Computed values

HSE06 gives FeCoPt2Ni3 (P2/m) (remark: doubtful: it includes the strain energy of another functional's geometry) an energy relative to the composition-weighted average of Co$_2$Pt$_2$Ni$_3$ and Fe$_2$Pt$_2$Ni$_3$ in their R-3m forms of -39.77 meV atom⁻¹.